Calculated properties

Calculations on an ordered monolayer of the alcohol C8H18O (R-OH → RO* + H*, R = octyl, H* on a surface anion) on bare tetragonal SrTiO3(001), SrO-ended (4.95 molecules per nm², 3 per cell) with rev-vdW-DF2 (remark: this kind of calculation missed its lab check) yield a monolayer thickness (top atom of the uncoated surface to top atom of the molecules, excluding H) of 10.4 Å.

With HSE06, we obtain for a Ga-site vacancy close to the interface of SiO2 on the polar GaN faces (1.2 Å into the GaN from interface 2, the N face, (000-1), of GaN against SiO2, at a site bonded to 4 N) (remark: one site in one model; a metastable level; the defect moves or rebonds away from this site; this method missed its lab check; includes rebonding) an ET,vert(-1→-2) − EV(GaN) of 2.53 eV, an E_relax after vertical transition (-1 → -2) of 0.73 eV, an ET,vert(-2→-1) − EV(GaN) of 1.08 eV, an E_relax after vertical transition (-2 → -1) of 0.72 eV and a mass-weighted displacement ΔQ between charge states -1 and -2 of 4.6 amu^½ Å.

Calculations on an O atom (bonded to 3 In and 1 Zn; 1.71 Å from the defect) at an O vacancy holding two H (charge +2; as one H on metal and a hydroxyl; the missing O was bonded to 4 In; nearest metals In at 1.9 Å, In at 2.4 Å, In at 2.5 Å, In at 2.9 Å and Zn at 3.5 Å) in amorphous In-Zn oxide (In:Zn = 2:1) with r2SCAN (remark: not checked against measurements; a learned potential made the glass; without the cell's charged background, about 0.2 eV higher per unit of positive charge; with the core hole its sign may differ) yield an initial-state O 1s core-level binding energy shift relative to the O average in the defect-free film of -0.13 eV and a ΔEB(O 1s, initial state) with respect to the same site in the defect-free cell of 0.10 eV.

Calculations on wurtzite AlN with Mg on 25% of the cation sites and Hf on 25% of the cation sites, with the dopants confined to every second basal plane (stress-free, Al24Mg12Hf12N48 cell, uniform polarization reversal through the layered hexagonal structure) with PBEsol (remark: the same calculation in r2SCAN+rVV10 missed its lab check; real films switch at far lower fields) yield a forward-switching intrinsic Ec, from the steepest gradient of the energy–polarization path of 7.7 MV/cm and an intrinsic coercive field from max. dE/dP along the path, backward switching of 7.8 MV/cm.

Calculations on the reaction Si-H + H2 → Si-H + H2 of one molecule with one Si-H bond in hydrogenated amorphous silicon carbonitride (SiCN:H) with 21% H (modelled as Si46N32C26H28) (at one 1.49 Å bond picked as typical, with the attacked Si bonded to 1 H, 1 N and 2 C, and the leaving H to 1 Si) with r2SCAN+rVV10 (remark: the glass is a bond-switching model; other bonds change too; this glass's gap and easiest reactions may be those of defects) yield a zero-point correction to ETS, with the free gas and the empty glass as reference of 0.10 eV.

With RPBE//r2SCAN+rVV10, we obtain for the reaction H* → H(g) (desorption of a radical) at a surface As atom on otherwise clean InAs(001)-β2(2×4) surface (a neighbouring As bears nothing, the dimer is a top one, 2.96 nm² cell) (remark: not checked against measurements) a calculated desorption energy of 1.79 eV.

Calculations on a pair made of an Y atom occupying an Al lattice site and an Y atom occupying an Al lattice site in α-Al2O3 (charge -1, spin 1/2, about C1 symmetry, nucleus: O with 3 Al at 1.79 to 1.97 Å and 1 Y at 2.11 Å, 3.25 Å from the atom with the most spin) with HSE06 (remark: the sign means little, as η is near 1) yield a ¹⁷O quadrupole coupling constant of -3.14 MHz and a quadrupole asymmetry parameter of 0.90.

With r2SCAN ΔSCF, we obtain for a pair made of a vacant O site and H at an interstitial site in rutile GeO2 (charge +1, atom: Ge with 5 O at 1.79 to 1.86 Å, 2.1 Å from the defect) (remark: such values missed their lab check; the H fills the vacancy) a Ge 2p core-level shift relative to the perfect crystal of 0.52 eV, an initial-state contribution to the Ge 2p core-level shift relative to the perfect crystal of 0.62 eV and a screening contribution to the Ge 2p binding-energy shift with respect to the pristine crystal of -0.10 eV.

Calculations on W_Hf near the a-HfO2/monolayer WSe2 interface (1.8 Å into the amorphous HfO2 from interface 1, at a site bonded to 5 O) with TASK (remark: one site in one model; includes a wider rearrangement of the stack; the same calculation in HSE06 missed its lab check) yield an effective correlation energy U for defect charge q = +1 of 0.98 eV.

Calculations on a pair made of a Mg atom occupying a Sc lattice site and a N atom occupying an O lattice site in cubic Sc2O3 [Ia-3] (charge 0, on the Sc site with 6 O at 2.08 to 2.16 Å, atom: Mg with 5 O at 1.97 to 2.14 Å, part of the defect) with r2SCAN ΔSCF (remark: such values missed their lab check, which had only other elements; the frozen core may make Mg's shifts 10 to 20% too large) yield a Mg 2p core-level binding energy shift relative to substitutional Mg on the Sc site in charge state -1 of 0.20 eV, an initial-state term of ΔEB(Mg 2p) (reference: Mg on the Sc site, defect charge -1) of 0.23 eV and a final-state component of the Mg 2p CLS (vs. Mg_Sc with q = -1) of -0.03 eV.

With optB88-vdW on rev-vdW-DF2 geometries, we obtain for an ordered monolayer of the carboxylic acid C8H8O2 (R-COOH → RCOO* + ½ H2, R = benzyl) on clean Ag(111) (remark: this kind of calculation missed its lab check) a grafting density σ with minimum energy per molecule (σ = 3.47, 3.97 or 4.63) of 3.47 molecules/nm².

Calculations on gaseous BMe3(NHMe2) (name: (dimethylamine)trimethylboron) with PBE0-D3(BJ)//ωB97X-D3(BJ) (remark: not checked against measurements) yield an ionisation energy (vertical) of 9.16 eV and a first adiabatic ionization energy of 8.06 eV.